Calculated properties

1. CsK2Cl3 (Immm), (010) surface, 13.1 Å film: HSE06 conduction band minimum below the vacuum level 0.89 eV
2. MoTlOCl4, sheet: HSE03 conduction band minimum below the vacuum level 5.07 eV
3. CaY₂Se₄(110) slab (Imma), 11.6 Å film: r²SCAN+rVV10 conduction band minimum below the vacuum level 3.53 eV
4. As₂S₂Se, Zn dopant on an As site (Zn_As) (site 2 of 2) in a sheet, 1 in 8: HISS conduction band minimum below the vacuum level 5.46 eV
5. yttrium scandate(10-11) slab (R-3), 18.2 Å film: HSE06 conduction band minimum below the vacuum level 1.20 eV
6. Ga₃PAs₂, (010) film, about 10 Å thick ({10-10} on the underlying hexagonal axes), with Sb for the outermost As: HSEsol conduction band minimum below the vacuum level 3.72 eV
7. CaOBr, sheet: AM05 conduction band minimum below the vacuum level 4.37 eV
8. GaO (Immm), (010) surface, 7.9 Å film: HSE06 conduction band minimum below the vacuum level 2.66 eV
9. Mo₂SSe₂Te, sheet: mBEEF (remark: doubtful) conduction band minimum below the vacuum level 3.84 eV
10. AgZn₂GaS₄, (100) film, about 11 Å thick ({110} on the underlying tetragonal axes), with O for the outermost S: HSE06 conduction band minimum below the vacuum level 4.25 eV
11. BaAgBiSe3 (P21/m), (010) surface, 6.4 Å film: HSE06 conduction band minimum below the vacuum level 3.33 eV
12. Cd₃Zn₂SeTe₄(010) slab (Imm2), 4.4 Å film: HSE06 conduction band minimum below the vacuum level 3.38 eV
13. LaCoC₂(010) slab (Cc), 8.1 Å film: AM05 conduction band minimum below the vacuum level 2.55 eV
14. ScAgSe₂(10-10) slab (P-3m1), 16.7 Å film: PBEsol conduction band minimum below the vacuum level 4.76 eV
15. AuAlS₂(010) slab (P2/c), 14.1 Å film: mTASK conduction band minimum below the vacuum level 3.00 eV
16. CsPbBiCl₆(11-20) slab (P312), 14.6 Å film: PBEsol conduction band minimum below the vacuum level 3.45 eV
17. Cd₃ZnS₄(11-20) slab (R3m), 10.1 Å film: r2SCAN conduction band minimum below the vacuum level 4.09 eV
18. HgZn₄Te₅(100) slab (I-4m2), 8.7 Å film: PBEsol conduction band minimum below the vacuum level 3.74 eV
19. SnGeS₂Se₂ (Cm), sheet, 4 layers: rev-vdW-DF2 (remark: doubtful) conduction band minimum below the vacuum level 5.61 eV
20. AuCuGa₂O₄(11-20) slab (P-6m2), 4.5 Å film: HSE06 conduction band minimum below the vacuum level 3.70 eV
21. Sr3SSe2 (Immm), (010) surface, 6.1 Å film: r2SCAN conduction band minimum below the vacuum level 1.73 eV
22. InCdBr₃(001) slab (Pnma), 15.1 Å film: r2SCAN conduction band minimum below the vacuum level 3.43 eV
23. cesium hexachloroplumbate(IV) (P-3m1), (10-10) surface, 18.9 Å film: r2SCAN conduction band minimum below the vacuum level 4.91 eV
24. RuTlF₆(11-20) slab (R-3m), 11.6 Å film: HSE06 conduction band minimum below the vacuum level 6.40 eV